First-principles data

* B- and P-doped silica glass with B:P:Si = 3:2:14 (simulated as Si28B6P4O75), reaction Si-O + H2O → Si-OH + H-O of one molecule with one Si-O bond, bare site, one Si–O bond (1.62 Å, Si–O–Si angle 144°) chosen for a low-lying TS, with 4 O around the Si to be attacked and 2 Si around the leaving O: r2SCAN+rVV10 (remark: the glass is a bond-switching model) Bader effective charge of the Si being attacked 3.27 e, Bader charge on the leaving O atom -1.63 e
* bare W(110), Br atom (in Br4Hf; bonded to Hf, and to 3 W of the surface; one of 2 alike) of reacted HfBr4 (split into Br2Hf (on W) and 2 × Br (on W)), coverage 0.88 per nm²: r2SCAN ΔSCF on r2SCAN+rVV10 geometries (remark: not checked against measurements; other products may be lower) Br 3d5/2 BE shift (after adding the work function of the surface without adsorbates, reference: Br attached to Hf in HfBr4 vapor) -1.29 eV, ΔBE_initial(Br 3d5/2) vs. Br bonded to Hf in HfBr4(g), with Φ of the adsorbate-free surface added 1.52 eV, screening term in ΔEB(Br 3d5/2) relative to Hf-bound Br in HfBr4(g), with the adsorbate-free work function φ added to the Fermi-referenced EB -2.81 eV
* glassy InGaZnO4, H atom (of a hydroxyl; nearest O at 0.974 and 2.08 Å; its O has Ga at 1.91 Å (which has 4 O), In at 2.21 Å (6 O)) at interstitial H (charge -1; as a hydroxyl; nearest metals Ga at 2.5 Å, Ga at 2.7 Å, In at 2.7 Å, Zn at 2.7 Å and Ga at 2.8 Å): HSE06 on r2SCAN geometries (remark: such values missed their lab check, which had only other elements; a learned potential made the glass; it may ionize in a larger cell; metals trap two of the electrons, and in HSE06 such forms are almost never as stable as charge +1; includes a lasting rearrangement of the glass) ²H C_Q 0.267 MHz, quadrupole asymmetry parameter η 0.08
* SiO2(101) (α-cristobalite, single SiOH: 4.9 nm⁻²), O atom (in a molecule with no bond to the surface; bonded to C; accepting 2 H bonds from O) of intact adsorbed MeCHO, coverage = 0.61/nm2: HSE06 ΔSCF on r2SCAN+rVV10 geometries (remark: not checked against measurements; at best metastable, as a reacted form is lower; less sure, as electrons probably drifted into a level that the hole pulls down) core-level O 1s binding-energy shift (relative to O bonded to C in gaseous MeCHO) 0.46 eV
* HfCl4 on unpassivated MgO(100), molecular adsorbate, areal density 0.71 nm⁻²: rev-vdW-DF2//r2SCAN+rVV10 (remark: not checked against measurements; a bond of the surface opens) ΔE_ads (negative means binding) -2.03 eV
* hexagonal Ru (P6_3/mmc), freestanding 0.27-nm-thick (11-20)-oriented thin film, thickness 2 ML, temperature 300 K, current direction [0001]: PBEsol + non-self-consistent spin-orbit coupling on rescaled r2SCAN geometries (remark: not checked against measurements; functionals differ widely on its moments) ballistic Landauer conductance per unit width at μ − EF = -0.2 eV 3.60 G₀/nm, ballistic Landauer conductance per unit width at μ − EF = -0.1 eV 3.72 G₀/nm, ballistic Landauer conductance per unit width at μ − EF = +0.1 eV 3.53 G₀/nm, ballistic Landauer conductance per unit width at μ − EF = +0.2 eV 3.15 G₀/nm
* dissociation of adsorbed NHN into adsorbed NH and N on Ni(111): rev-vdW-DF2 stretched N–N distance of the dissociating bond in the transition state 1.74 Å, ν_imag of the transition state (magnitude, slab frozen) 562 cm^-1, Q_ads^TS (Bader, net) -1.02 e, ΔZPE‡ (forward) -0.02 eV
* Al (Fm-3m), free-standing 1.15 nm thick (111) film, 5 atomic layers, with 7.3 Cl atoms/nm² adsorbed in an ordered layer on the top face, 300 K, current along [10-1]: r2SCAN meta-GGA (remark: not checked against measurements; the adsorbed atoms are so close that they probably repel and overlap) ballistic Landauer conductance per unit width at μ − EF = -0.2 eV 13.5 G₀/nm, ballistic Landauer conductance per unit width at μ − EF = -0.1 eV 13.1 G₀/nm, ballistic Landauer conductance per unit width at μ − EF = +0.1 eV 14.4 G₀/nm, ballistic Landauer conductance per unit width at μ − EF = +0.2 eV 14.3 G₀/nm
* antimony-doped SiGe (F-43m) with a dopant concentration of 2.2×10²⁰ atoms/cm³ (0.926% of the silicon replaced), chemically ordered alloy, periodic neutral impurities, r2SCAN lattice of the undoped host, spin-orbit coupling neglected: r2SCAN meta-GGA (remark: not checked against measurements) electron–dopant scattering potential (rms matrix element × cell volume) for states 0.38 Å⁻¹ apart and 0.00 eV from the band edge 12 eV Å³
* gaseous GeBr2: PBE0-D3(BJ) magnitude of the dipole moment 1.88 D, orbital energy of the HOMO -7.83 eV, calculated HOMO/LUMO gap, ΔEH-L 4.65 eV, ZPE correction to the electronic energy 4.0 kJ/mol, S° at T = 298 K 318 J/(mol K), harmonic frequency of the strongest IR band 280 cm^-1
* SrTiO3 perovskite with 2 Gd on Sr sites and 1 strontium vacancy per 4 f.u., Pm-symmetry configuration, lowest in energy of those found, stress σ = 0, pseudocubic directions with c ≥ b ≥ a: r2SCAN+rVV10 (remark: not checked against measurements; from finite fields, so perhaps 2-3% low) aa component of the electronic dielectric tensor 5.29, b-axis optical permittivity 5.37, optical dielectric constant along the c axis 5.52
* clean Mo(110), C atom (bonded to H, 2 C and Ru; one of 4 alike) of intact adsorbed (benzene)(1,3-cyclohexadiene)ruthenium, coverage = 0.89/nm2: RPBE ΔSCF on r2SCAN+rVV10 geometries (remark: not checked against measurements; partly dissociated, with a bond stretched by over 18%) core-level C 1s binding-energy shift (relative to C bonded to H, 2 C and Ru in gaseous Ru(C6H6)(chd), 1.43, 1.52 and 2.16 Å from its heavy neighbours, after adding the adsorbate-free surface's work function) -0.20 eV
* hydrolysis of the Si–O bond of Si(CH3)(OH)2-OSi(OH)3 (a low-k organosilicate cluster model) in aqueous solution, in neat water with 3 additional explicit waters, associative route: r2SCAN-D4/SMD//B3LYP-D4 (remark: this method missed its lab check) ΔG(separated reactants → reactant complex) at 25 °C -4.0 kJ/mol, ΔG(INT) vs. separated reactants (adduct, 25 °C) 89.5 kJ/mol, G(product complex) − G(separated reactants) at 25 °C 12.9 kJ/mol
* Mo in place of one Si atom 5.4 Å below the Si-terminated C49-TiSi2(021) surface, axes a < c < b: BEEF-vdW on rescaled rev-vdW-DF2 geometries (remark: the same calculation in rev-vdW-DF2 missed its lab check on pure metals; the real surface would probably be partly covered by its own adatoms) Mo_Si defect formation energy with chemical potentials from solid Mo and solid Si 1.46 eV
* a free-standing (001) film of 4 cation layers cut from antipolar orthorhombic (Pbca) HfO2, indexed on a 10.0 × 5.2 × 5.0 Å cell, bare: r2SCAN+rVV10 (remark: not checked against measurements) mean bond distance from surface O to its 2 nearest-neighbor cations 1.98 Å, avg. Bader charge of surface O (CN = 2) -1.27 e, mean bond distance from surface O to its 3 nearest-neighbor cations 2.10 Å, avg. Bader charge of surface O (CN = 3) -1.30 e
* the gas-phase reaction Ge(NEt2)4 + HF → GeF(NEt2)3 + HNEt2: ωB97M-V//PBE0-D3(BJ) (remark: not checked against measurements; the reactants first form a complex; the barrier from the reactants' complex may be much higher) ΔH‡ (298 K), one step, relative to separated reactants -3.4 kJ/mol, one-step Gibbs activation energy at 298 K and 1 bar with respect to the free reactants 47 kJ/mol, one-step Gibbs activation energy at 500 K and 1 bar with respect to the free reactants 80 kJ/mol, one-step Gibbs activation energy at 700 K and 1 bar with respect to the free reactants 113 kJ/mol
* H interstitial at the Σ9 (221)/[1-10] symmetric tilt GB in CsCl-type RuAl, solute concentration at the boundary of 1 atom/0.80 nm²: r2SCAN meta-GGA (remark: not checked against measurements) minimum segregation energy over all sites, referenced to an interstitial site in bulk RuAl (negative = attractive) -0.44 eV
* gaseous W(iPr-guan)(C3H7N)Cl3 (C3H7N has SMILES CC(C)[N-2]), from the crystal with space group P-1, 2 formula units per primitive cell, an ordered model of a disordered crystal: r2SCAN on an unrelaxed geometry taken from a crystal energy of the S = 1 state relative to the S = 0 state 216 kJ/mol
* o-phase HfO2(100) on an amorphous SiO2 layer, Hf atom (bonded to 8 O at 2.07 to 2.44 Å; 1.1 Å into the orthorhombic HfO2 from the interface) in a stack: r2SCAN ΔSCF on HSE06 geometries (remark: atoms' shifts narrowly missed their lab check; one small model of the interface; the frozen core made Hf's shifts 21% too large in test molecules) Hf 4f BE shift (vs. mean line inside orthorhombic HfO2) 0.42 eV
* unsupported (101) nanosheet comprising 8 cationic layers of m-ZrO2 (P21/c), before adsorption: r2SCAN+rVV10 (remark: the same calculation in HSE06 missed its lab check; the k-mesh can miss a band edge) bulk-referenced ionization potential (average of the two surfaces) 6.20 eV
* the gas-phase dissociative electron attachment e⁻ + APTES → Si(OEt)3⁻ + NH2CH2CH2CH2, parent molecule: (3-aminopropyl)triethoxysilane: PBE0-D3(BJ)//ωB97X-D3(BJ) (remark: not checked against measurements) thermodynamic threshold (T = 0 K) 2.52 eV
* pristine NiAl(110), P atom (bonded to 2 Ni and 2 Al of the surface) of reacted PCl3 (split into P (on Al and Ni) and 3 × Cl (on Al and Ni)), coverage = 1.08/nm2: PBEsol ΔSCF on r2SCAN+rVV10 geometries (remark: not checked against measurements; other products may be lower) work-function-corrected P 2p3/2 binding energy shift vs. P with 3 bonded Cl neighbours in PCl3 vapour (Φ of the adsorbate-free surface added) -6.79 eV
* tetragonal MoSi2 (I4/mmm), C11b, compression ∥ [001], all other σij = 0: r2SCAN meta-GGA elastic strain energy per atom under a compressive strain of 12% 429.2 meV per atom, elastic strain energy per atom under a compressive strain of 14% 609.6 meV per atom, elastic strain energy per atom under a compressive strain of 16% 826.6 meV per atom
* single magnesium atom substituted into the iridium lattice 2.2 Å beneath the (111) face: rev-vdW-DF2 signed vertical distance of Mg above the clean slab's top atoms -2.17 Å, shift of Mg from its lattice site 0.01 Å, nearest-neighbor Mg–Ir distance 2.69 Å, Mg Bader charge 1.55 e, maximum host-atom displacement 0.04 Å